OSSb2Se (space group C2/m); MACE-MPA-0+D3(BJ) (machine-learned potential); E_form -0.74 eV per atom
CsRbSb2S4 (space group C2), (100) surface, 19.7 Å film; PET-OMat-S+D3(BJ) (machine-learned potential); surface formation energy 0.29 J m-2
AlGa2Ta (space group I4/mmm), (100)-oriented surface, 11.4-Å-thick slab; r²SCAN; average distance from each atom to its closest neighbor 2.684 angstrom; vertical distance between the film's topmost and bottommost nuclei 9.719 angstrom; shortest interatomic contact 2.638 angstrom
LaP2Y (space group P4/mmm), Ba_Y center, site fraction 1/8; PBEsol; energy of substitution 2.00 eV
PtTa (space group Cmcm), (010)-oriented surface, 10.4-Å-thick slab; r²SCAN; density of states within about 0.2 eV of the Fermi energy 0.847 states/eV per atom
double perovskite CoFeLa2O6 (space group R-3), (11-20)-oriented surface, 5.4-Å-thick slab; HSE06; average distance from each atom to its closest neighbor 1.965 angstrom; vertical distance between the film's topmost and bottommost nuclei 4.780 angstrom; shortest interatomic contact 1.827 angstrom
MgPdPtZr (space group F-43m), neutral Pd_Zr center, 32 atoms per supercell, pure elements as reference; SevenNet-l3i5 (machine-learned potential); defect formation enthalpy ΔHf 0.59 eV
ordered Ga0.625Al0.375As0.875Sb0.125 (space group Pm), Sn_Al center (site 1 of 3), site fraction 1/6; PBEsol (remark: doubtful); energy of substitution 1.34 eV
Ba4Bi3Hg4K4Sb (space group P-43m); HSE06; ρ 6.282 g/cm^3; average distance from each atom to its closest neighbor 3.633 angstrom; a-axis lattice constant 8.418 angstrom; mean interatomic distance between bismuth and its 8 nearest neighbouring atoms 3.652 angstrom; mean interatomic distance between antimony and its 8 nearest neighbouring atoms 3.625 angstrom
In3Pd2 (space group P-3m1); r2SCAN+D3(BJ); density of states within about 0.4 eV of the Fermi energy 0.265 states/eV per atom
C5Ta2Zr3 (space group C2/m); PBEsol; bulk modulus B 279 GPa
KHBr2 (space group P63/mmc), (11-20) surface, 7.7 Å film; HSE06; calculated band-gap energy 5.45 eV
HfPtSe3Te (space group P1); MGGAC (remark: doubtful: the average over energy may be far from the value at the Fermi level itself, and can even change the other way); density of states within about 0.4 eV of the Fermi energy 0.150 states/eV per atom
GaIr2W (space group P4/mmm), (110)-oriented surface, 10.0-Å-thick slab; r2SCAN+SOC (remark: doubtful: it includes the strain energy of another functional's geometry); surface formation energy 2.62 J m-2
IrMo5V6 (space group Immm); HSE06; density of states within about 0.4 eV of the Fermi energy 0.442 states/eV per atom
CaCoH6Na (space group F-43m), (110)-oriented surface, 9.8-Å-thick slab; HSE06; calculated band-gap energy 4.31 eV
Ca3N6YZr2, slab cut parallel to the (010) plane, ~10 Å thick ({11-20} of the parent hexagonal lattice), outermost Ca replaced by Sr; GAM; work function φ 3.28 eV
ScW5 (space group C2/m); HSE06; volume 16.4 Å³ per atom
HgMgS3Zn (space group P3m1), Ag_Hg center (site 2 of 2), site fraction 1/6; HSE06; calculated largest gap near EF 1.887 eV; calculated gap between the highest occupied and lowest unoccupied levels 0.000 eV
Cl2O2W, nanosheet; HISS; IP 9.59 eV
Nb2O8TaV (space group Imm2), (010)-oriented surface, 10.2-Å-thick slab; r²SCAN (remark: not the ground state); net spin moment 0.24 μ_B/atom
Cu3Ga2Pd4 (space group P-3m1), (10-10)-oriented surface, 14.5-Å-thick slab; HSE06; work function φ 4.46 eV
Hf4ZnGaN2 (space group P-6m2), neutral Ga vacancy, 32-atom cell, from the pure elements; r²SCAN; defect formation enthalpy ΔHf 3.14 eV
O3Sn2, Sb_Sn center (6-fold site) in a sheet, site fraction 1/12; HSE06 (remark: doubtful); IP 4.67 eV